* gas-phase adduct of AlF3 with H2O2 preceding protonolysis to Al(OOH)F2 and HF, singlet: PBE0-D3(BJ)//ωB97X-D3(BJ) (remark: not checked against measurements) enthalpy at 298 K with respect to the infinitely separated reactants -115.3 kJ mol⁻¹
* AlCl adsorbed on Al/Rh-terminated RhAl(110): detailed balance with unit sticking on rev-vdW-DF2 (remark: this method missed its lab check on binding energies) log10 of the desorption rate constant in s⁻¹ at 200 °C -15.7, log10 of the desorption rate constant in s⁻¹ at 300 °C -10.2, log10 of the desorption rate constant in s⁻¹ at 400 °C -6.4
* N_S + V_S (same atomic plane) in a free-standing 2H-WS2 ML: r2SCAN+rVV10 (remark: not checked against measurements) neutral formation energy with elemental references N2 gas and α-sulfur 4.72 eV
* TiN(111), with a full layer of O in the places of the next N, and H on one O in three, surface Ti atom (bonded to 2 O and 3 N, and to O of the adsorbate; 1.1 Å below the adsorbate-free surface's top heavy atom; one of 2 alike) beside adsorbed atomic O, coverage 1.08 per nm²: r2SCAN on r2SCAN+rVV10 geometries (remark: an idealized termination; a bond of the surface opens) ground-state Bader charge of Ti 1.99 e, Bader charge of Ti with the core hole (hole charge included) 1.61 e
* gaseous TeI4⁺, doublet, rearranged, cation of: tellurium tetraiodide: ωB97X-D3(BJ) q_Hirshfeld(Te) 0.40 e, least positive iodine partial atomic charge (Hirshfeld) 0.14 e, Hirshfeld charge of the most positive iodine atom 0.16 e, Hirshfeld spin on Te 0.60, lowest Hirshfeld atomic spin density among the I atoms 0.04, maximum Hirshfeld net spin (α − β) at any one iodine centre 0.16
* elementary step CHC(O)CHO* + * → CHC(O)CO* + H* on Cu(111): optB88-vdW//rev-vdW-DF2 (remark: the same calculation in rev-vdW-DF2 missed its lab check) ETS − EIS, with the adsorbed reactant as initial state 1.12 eV
* reaction Si3H8* + Cl* → SiH3SiH2SiH2* + HCl* on Ni/Si-terminated NiSi(010) (axes b < a < c): harmonic transition-state theory on RPBE//rev-vdW-DF2 (remark: an adsorbate has partly split) 200 °C forward rate constant per site at unit coverages, log10(k/s⁻¹) -1.8, 300 °C forward rate constant per site at unit coverages, log10(k/s⁻¹) 0.6, 400 °C forward rate constant per site at unit coverages, log10(k/s⁻¹) 2.4
* amorphous Ga-Zn oxide (Ga:Zn = 2:1), H atom (neighbours Zn at 1.79 Å (which has 4 O), Zn at 1.93 Å (4 O); nearest O at 2.31 and 2.39 Å) with the most spin in its sphere at interstitial H (charge 0; as H on metal; nearest metals Zn at 1.8 Å, Zn at 1.9 Å, Zn at 2.8 Å, Zn at 3.1 Å and Ga at 3.3 Å): DFT (r2SCAN) (remark: a learned potential made the glass; this form is never the stable one in HSE06) s contribution to the local spin moment in the PAW sphere 0.245 electrons
* gas-phase oxidative addition of NH3 to Rh(CH2CHCH2)(CO)2 to form RhH(CH2CHCH2)(NH2)(CO)2: transition-state theory with Eckart tunneling on ωB97M-V//ωB97X-D3(BJ) (remark: this method missed its lab check on rates; may be far slower at low pressure) log10(k∞/k_coll) at 100 °C -28.6, log10(k∞/k_coll) at 200 °C -23.5, log10(k∞/k_coll) at 300 °C -20.1, log10(k∞/k_coll) at 400 °C -17.7
* α-quartz SiO2(10-10) with 7.6 vicinal silanols per nm², etch step (*O)3Si(OH) + HF(g) + HF(g) → (*O)3SiF + HF(g) + H2O(g) (HF replacing OH, with a second HF as the proton's relay), 1.31 nm² cell: r2SCAN+rVV10 ΔZPE‡ (relative to the adsorbed state) 0.04 eV, ZPE(TS) − ZPE(separated reactants) 0.20 eV, vibrational zero-point term in the energy of co-adsorption of both unreacted molecules 0.16 eV, vibrational zero-point energy of the separated products relative to that of the separated reactants 0.00 eV
* additional N atom in a-Ti37Al27C36, in one cell, at the highest saddle of the easiest endless path, with nearby atoms Al 1.81, Al 1.85, Al 1.93, Ti 2.41 Å away: DFT (r2SCAN) (remark: a learned potential made the glass) partial charge on nitrogen from Bader analysis -2.49 e, rough estimate of the partial volume of nitrogen 6.3 Å³, displacement of the most displaced host atom (Al) 0.47 Å
* gaseous WCl4(NEtMe), name: tetrachloro(ethylmethylamido)tungsten: ωB97M-V//ωB97X-D3(BJ) (remark: not checked against measurements) adiabatic ionization energy 7.91 eV
* amorphous 1:2:1 indium-gallium-zinc oxide, Ga atom (bonded to 4 O; to 5 O without the defect; 3.34 Å from the defect) at interstitial H (charge +1; as a hydroxyl; nearest metals In at 2.7 Å, Ga at 2.9 Å, In at 2.9 Å, Ga at 3.2 Å and Ga at 3.3 Å): DFT (r2SCAN) (remark: such values missed their lab check; a learned potential made the glass; includes a lasting rearrangement of the glass; the sign means little, as η is near 1) ⁷¹Ga quadrupole coupling constant (C_Q) 17.5 MHz, asymmetry parameter η of the electric field gradient tensor 0.91
* YAl3N4 (Cm), Mg on Y's site, an ordered alloy: DD-RSH-CAM (remark: this method missed its lab check on levels) zero-phonon energy for electron capture at a centre of charge 0 2.83 eV, lattice reorganization energy λ (e⁻ capture, initial q = 0) 0.88 eV, average phonon energy ⟨ħω⟩ for electron trapping at a defect of charge 0 67 meV, lower bound on the electron–phonon coupling strength (Huang–Rhys S) for electron capture at defect charge 0 13.1, classical barrier for nonradiative electron capture in the 0 charge state 1.08 eV, Eem (radiative e⁻ capture, initial charge 0) 1.95 eV
* Co substituted for Ti at the (011) twin boundary in TiSi2 (C54 structure), 0.88 solute atoms per nm², with a the shortest axis and c the longest: r2SCAN + Landauer transport (remark: this method missed its lab check on pure metals' clean boundaries; the solute hardly binds there; the solute's site lies off the boundary plane; may not be converged) solute contribution to the specific grain boundary resistance 0.575 fΩ m², RA 1.40 fΩ m², average probability of electron reflection 46.2 %, Landauer–Büttiker conductance per unit area 0.3294 ×10¹⁵ S/m²
* the reaction SiCl3CH2CHCH2* → SiCl2CH2CHCH2* + Cl* on Ni-terminated δ-Ni2Si(100) (axes b < a < c): r2SCAN+rVV10//rev-vdW-DF2 (remark: the same calculation in rev-vdW-DF2 missed its lab check) ETS − EIS, with the adsorbed reactant as initial state 0.41 eV, ETS relative to the gas-phase reactant -1.61 eV
* gaseous triethylborane (BEt3), C atom (bonded to 3 H and C; one of 3 alike), isolated molecule: PBEsol ΔSCF on r2SCAN+rVV10 geometries vacuum-referenced C 1s core-level binding energy calibrated against one experimental peak 290.35 eV, C 1s CLS relative to C coordinated to 4 H in an isolated CH4 molecule -0.49 eV
* hydroxylated m-HfO2(001) (7.6 bridging OH nm⁻²), reaction O-Hf(NMe2)3* + H2O → O-Hf(NMe2)2(OH)* + HNMe2 (co-reactant's ligand exchange; following O-H* + Hf(NMe2)4 → O-Hf(NMe2)3* + HNMe2; the grafted Hf is bonded to two O and one OH of the surface), 1.06 nm² cell: RPBE//r2SCAN+rVV10 (remark: not checked against measurements) pre-reaction adsorption energy, negative when bound -0.09 eV, net reaction energy including product desorption, from separated reactants to separated products -0.78 eV, E(separated products, best site found) − E(separated reactants) -1.73 eV, E(adsorbed products) − E(separated reactants), before desorption -0.47 eV, desorption energy of the gas-phase product -0.31 eV
* OH-covered Cu2O(100) (5.6 bridging OH per nm²), a model for native Cu oxide, reaction [C6H6N]* + HfCl4 → Cl* + [C6H6N]HfCl3 at a full inhibitor layer of aniline (bound by aniline + OH* → C6H6N* + H2O; 4.2 per nm²), less one molecule per cell,, 1.43 nm² cell, gas at 10 Pa: transition-state theory on HSE06-D3(BJ)//r2SCAN+rVV10 (remark: not checked against measurements; a surface atom is drawn up, over an unknown barrier; from a constrained structure, not a true saddle; the products lie above the transition state; with estimated vibrations) log10 of the forward rate constant from the adsorbed state (s⁻¹) at 250 °C 4.2
* CCHCHCHCC* → CCHCHCHC* + C* on Ir(211): rev-vdW-DF2 (remark: this method missed its lab check) ETS − EIS, with the adsorbed reactant as initial state 0.95 eV
* amorphous form of InGaZnO4, In atom (bonded to 5 O; to 6 O without the defect; 2.41 Å from the defect) at interstitial H (charge -1; as a hydroxyl; nearest metals Ga at 2.3 Å, In at 2.4 Å, Ga at 2.4 Å, Ga at 2.6 Å and In at 3.0 Å): DFT (r2SCAN) (remark: not checked against measurements; a learned potential made the glass; metals trap two of the electrons, and in HSE06 such forms are almost never as stable as charge +1; includes a lasting rearrangement of the glass; without the cell's charged background, about 0.2 eV higher per unit of positive charge; with the core hole its sign may differ) initial-state In 1s core-level shift (CLS) from the mean In binding energy in the defect-free film 0.26 eV, initial-state chemical shift of the In 1s XPS binding energy from the same atom's defect-free value 0.41 eV
* gaseous MoO2(NEtMe), name: (ethylmethylamido)dioxomolybdenum: ωB97X-D3(BJ) zero-point energy 3.203 eV
* Nd-substituted polar orthorhombic HfO2 with Nd on 6.25% of cation sites and 1.56% of the O sites vacant to compensate it, (001) film at +2% biaxial strain, one quasi-random Hf30Nd2O63 cell, single domain, axis 1 the long one and 3 along the polarization as counted from fluorite: DFT (LDA) (remark: not checked against measurements) d33,f (clamped film, out-of-plane) -6.06 pm/V
* PF3_ad on the Si-terminated (112) facet of tetragonal MoSi2 in the presence of 15.7 preadsorbed silicon atoms per nm², 1.65 nm² cell: RPBE//rev-vdW-DF2 (remark: the same calculation in rev-vdW-DF2 missed its lab check on clean surfaces; the search may have missed a lower arrangement of the layer; the layer is metastable; the clean surface's cell may differ in width) shift in adsorption energy vs. the clean surface (positive if weaker) -0.06 eV